VAl (space group Cmmm) was studied in DFT (r2SCAN), where its mean density of states in a window of roughly ±0.2 eV centred on EF equals 0.561 states/eV per atom, its average vF equals 3.878 10⁵ m/s, its isotropically averaged Drude plasma energy equals 4.642 eV and its ρ0λ averaged over transport directions equals 11.82 10⁻¹⁶ Ω m².